RhPdCuAl (F-43m), neutral Rh-on-Pd antisite, 32-atom cell, from the pure elements / PET-OMAD-S (machine-learned potential) / formation energy E_f 0.30 eV
AsFrLi2 (Pmmn, #59) / hybrid DFT (HSE06) / ΔEf -0.63 eV atom⁻¹
C2Nb3 (R-3c, #167) / PET-OMat-S (machine-learned potential) / min. optical phonon freq. at Γ (imag. as negative) 160.8 cm-1
O2Y (C2/m, #12), (010) surface, 5.6 Å thick film / DFT (r2SCAN) / computed band gap Eg 2.87 eV